Computed values

Mg2YAg (Cmcm, #63), neutral B interstitial defect, 32-atom cell
functional: HSE06
DOS near EF (about ±0.4 eV): 0.485 states/eV per atom

Zr5RuSb3 (P63/mcm), neutral Ru vacancy, 36-atom cell, from the pure elements
functional: HSE06
remark: doubtful: it includes the strain energy of another functional's geometry
ΔEf: 0.6 eV

Sr2Cu6As5 (I4/mmm, #139)
functional: r2SCAN
DOS near EF (about ±0.4 eV): 0.278 states/eV per atom

Y2HfO5(001) slab (Cmcm, #63), 16.1 Å film
functional: r2SCAN
surface energy: 1.4 J/m2

ordered Sc3As2Se0.5S0.5 (C2, #5)
functional: PET-OMat-S (machine-learned potential)
volume per atom: 20 A^3/atom

CuMo7N8 (P3m1, #156), close pair
functional: r2SCAN
lattice parameter a: 5.763 Å
lattice parameter c: 11.16 Å
d_min(Cu–Cu): 2.445 Å

ordered HgSe0.5Te0.5(110) slab (Pmn2_1, #31), 4.0 Å film
functional: PET-OMat-S (machine-learned potential)
surface energy: 0.1 J/m2

YPt2Pd (P4/mmm, #123), neutral Pd interstitial, 32-atom cell, from the pure elements
functional: r2SCAN
ΔEf: 2.0 eV

Pd3Ni3GeSi2 (P31m, #157)
functional: HSE06
DOS near EF (about ±0.4 eV): 0.190 states/eV per atom

ZrTaW14 (Cmmm), neutral W vacancy (site 2 of 6), 32-atom cell, from the pure elements
functional: r²SCAN+SOC
remark: doubtful: it includes the strain energy of another functional's geometry
ΔEf: 4.2 eV

CaAgAl6 (P4/mmm), neutral Ag-on-Ca antisite, 32-atom cell, from the pure elements
functional: r2SCAN
ΔEf: 2.9 eV

Hf3Co4Si4 (Immm), neutral Co-on-Si antisite (6-fold site), 33-atom cell, from the pure elements
functional: MACE-MPA-0 (machine-learned potential)
ΔEf: 2.6 eV